Simulation summary

amorphous SiO₂ with 4.1 OH/nm², reaction [C2H3O2]* + Mo(PhEt)2 → [C2H3O2]Mo(PhEt)* + PhEt (Mo(PhEt)2 = bis(ethylbenzene)molybdenum) at a full inhibitor layer of acetic acid (bound by AcOH + OH* → C2H3O2* + H2O; 3.4 per nm²), 1.45 nm² cell, gas at 10 Pa; transition-state theory on r2SCAN+rVV10 (remark: not checked against measurements; from a constrained structure, not a true saddle; one patch of a glass that a learned potential made; the separated products may be too high; the slab has a lower form; with estimated vibrations); log10 of the net rate per site in s⁻¹, ignoring competing reactions (150 °C) -19.9; log10 of the net rate per site in s⁻¹, ignoring competing reactions (250 °C) -16.4; log10 of the net rate per site in s⁻¹, ignoring competing reactions (350 °C) -14.1